* amorphous GeSe network, reaction Ge-Se + HF → Ge-F + H-Se of one molecule with one Ge-Se bond, at one 2.37 Å bond picked for a low transition state, with the attacked Ge bonded to 2 Se and 2 Ge, and the leaving Se to 2 Ge at an angle of 113° to the bond, at the transition state: r²SCAN+rVV10 (remark: a learned potential made the glass; other bonds change too; the highest of 2 saddles; the attacked bond doesn't fully break) imaginary-mode wavenumber with the rest of the host held rigid 48 1/cm, interatomic distance from the attacked Ge center to the leaving-group Se 2.50 Å, Ge(attacked)–F(molecule) distance 2.08 Å, interatomic distance between the reacting molecule's F and the migrating H 2.63 Å, leaving Se–transferred H separation 1.48 Å
* amorphous Si2N2O, reaction Si-N + HCl → Si-Cl + H-N of one molecule with one Si-N bond, at one 1.76 Å bond picked as typical, with the attacked Si bonded to 1 O and 3 N, and the leaving N to 3 Si at angles of 134° and 139° to the bond, at the transition state: r²SCAN+rVV10 (remark: a learned potential made the glass) imaginary-mode wavenumber with the rest of the host held rigid 737 1/cm, interatomic distance from the attacked Si center to the leaving-group N 1.91 Å, Si(attacked)–Cl(molecule) distance 2.57 Å, interatomic distance between the reacting molecule's Cl and the migrating H 1.46 Å, leaving N–transferred H separation 1.47 Å
* SiOₓ glass (x = 1.75, simulated as Si40O70), reaction Si-Si + HCl → Si-Cl + H-Si of one molecule with one Si-Si bond, at one 2.35 Å bond picked for a low transition state, with the attacked Si bonded to 3 O and 1 Si, and the leaving Si to 3 O and 1 Si at angles of 102°, 103° and 132° to the bond, at the transition state: r²SCAN+rVV10 (remark: the glass is a bond-switching model; the highest of 2 saddles) imaginary-mode wavenumber with the rest of the host held rigid 703 1/cm, Si(attacked)–Si(leaving) distance 2.65 Å, Si(attacked)–Cl(molecule) distance 3.43 Å, interatomic distance between the reacting molecule's Cl and the migrating H 1.81 Å, leaving Si–transferred H separation 1.63 Å
* amorphous SiBCN with 8% H (modelled as Si28B24N54C8H10), reaction B-N + HBr → B-Br + H-N of one molecule with one B-N bond, at one 1.47 Å bond picked for a low product, with the attacked B bonded to 3 N, and the leaving N to 3 B at angles of 96° and 118° to the bond, at the transition state: r²SCAN+rVV10 (remark: the glass is a bond-switching model; the attacked bond doesn't fully break) imaginary-mode wavenumber with the rest of the host held rigid 1273 1/cm, interatomic distance from the attacked B center to the leaving-group N 1.54 Å, B(attacked)–Br(molecule) distance 2.44 Å, interatomic distance between the reacting molecule's Br and the migrating H 1.73 Å, leaving N–transferred H separation 1.48 Å